Simulation summary

Cr2 Ga6 Ti3 (Pmmn, #59)
functional: r2SCAN meta-GGA
formation energy from the elements: -0.36 eV per atom

Cl6 Mg1 Nd1 Tl1 (P-31c, #163)
functional: r2SCAN+rVV10
formation energy from the elements: -2.18 eV per atom

Ga1 Mg3 Zn8 (R3m, #160)
functional: r2SCAN meta-GGA
formation energy from the elements: -0.08 eV per atom

Br1 I2 Rb1 (Pnma, #62)
functional: r2SCAN+rVV10
formation energy from the elements: -1.01 eV per atom